* Al3 Ir2 Rh1 (Cmmm), under biaxial strain of -2% in the (001) plane: HSE06 strain energy per atom 14.87 meV per atom, mean in-plane normal stress in the tension-positive convention -8.858 GPa
* P1 Sb1 Si1 Zn1 (Cc), (001) plane strained biaxially by +1.5%, remaining dimensions unchanged: CHGNet 0.3.0 (machine-learned potential) strain energy per atom 4.097 meV per atom, mean in-plane normal stress in the tension-positive convention 1.823 GPa
* Al1 Ca3 O1 (Pm-3m), -1% [110] uniaxial strain: HSE06 (remark: doubtful: the k-mesh, or the interpolation on it, may be too coarse) strain energy per atom 0.789 meV per atom, stress along the uniaxial loading direction (positive for tension) -1.111 GPa
* tetragonal scheelite BiVO4 (I4_1/a), under biaxial strain of -2% in the (001) plane: PBEsol strain energy per atom 7.291 meV per atom, mean in-plane normal stress in the tension-positive convention -4.729 GPa
* N2 W1 (Fd-3m), under biaxial strain of +3.6% in the (001) plane: MS1 strain energy per atom 21.03 meV per atom, mean in-plane normal stress in the tension-positive convention 3.759 GPa
* Cd1 Hg3 Mg1 S5 (R3m), under biaxial strain of -1.5% in the (10-10) plane: PBEsol+D3(BJ) strain energy per atom 2.295 meV per atom, mean in-plane normal stress in the tension-positive convention -1.020 GPa
* Hf1 In2 Mg1 O6 (R3), -1.5% [11-20] uniaxial strain: SevenNet-l3i5 (machine-learned potential) strain energy per atom 1.546 meV per atom, stress along the uniaxial loading direction (positive for tension) -2.614 GPa
* MgCdZn3S5 (R3m), -2% biaxial strain in the (0001) plane: PET-OMat-S (machine-learned potential) strain energy per atom 6.678 meV per atom, mean in-plane normal stress in the tension-positive convention -2.504 GPa
* P1 Ta1 (I4_1md), -0.8% [110] uniaxial strain: WC strain energy per atom 1.313 meV per atom, stress along the uniaxial loading direction (positive for tension) -3.359 GPa
* kesterite Cu2ZnSnS4, -4.5% strain along the [001] axis, no transverse cell relaxation: PET-OMat-S+D3(BJ) (machine-learned potential) strain energy per atom 12.67 meV per atom, stress along the uniaxial loading direction (positive for tension) -4.704 GPa
* Li3 P1 Se3 Te1 (Cm), under biaxial strain of +1.5% in the (100) plane: PET-MAD-S 1.6+D3(BJ) (machine-learned potential) strain energy per atom 1.864 meV per atom, mean in-plane normal stress in the tension-positive convention 0.826 GPa
* CaZrHf2O7 (C2), -1% biaxial strain in the (001) plane: PBEsol strain energy per atom 1.811 meV per atom, mean in-plane normal stress in the tension-positive convention -1.919 GPa